Simulation summary

KTi4Cl11 in P1; HSE06; largest absolute integrated magnetization in any Ti atomic sphere: 1.48 μB
Au₄Cu in I4/mmm, No. 139; r2SCAN; shear modulus of elasticity: 20.3 GPa; elastic modulus: 58.4 GPa; lateral contraction ratio ν: 0.44; calculated density: 17.3 g/cc; bulk modulus: 155 GPa; universal elastic anisotropy index: 3.4
Au₂Lu₂Sn in P4₂/mnm, No. 136; r2SCAN; formation enthalpy: -0.87 eV atom⁻¹
Ag₃HfS₈Sc₃ in C2/m, No. 12; r2SCAN+SOC; spin splitting ΔE_VB: 0.00 meV; α (VB spin splitting): 0.00 eV Å; conduction band spin-splitting energy: 0.00 meV; conduction-band spin-splitting coefficient α: 0.00 eV Å
SrBeUN3 in P21/m; r2SCAN; effective hole mass 5° away from the [10−1] direction: 28 m_e
F₂Ge₂O in C2/m, No. 12; r2SCAN+rVV10; formation energy relative to the convex hull: 71 meV per atom; energy of cohesion: 4.38 eV atom⁻¹; calculated density: 4.19 g/cc
Sc2Zn3Sn in Fmmm; r2SCAN; Sc 3d electron count per atom (filled states): 2.2; occupied Sc 3d band centre relative to E_F: -1.71 eV; Zn 3d electron count per atom (filled states): 9.9; occupied Zn 3d band centre relative to E_F: -7.56 eV; Sn 5s electron count per atom (filled states): 1.5; occupied Sn 5s band centre relative to E_F: -8.17 eV
Cu2CoSnSe4 in I-42m; r2SCAN; formation enthalpy: -0.35 eV atom⁻¹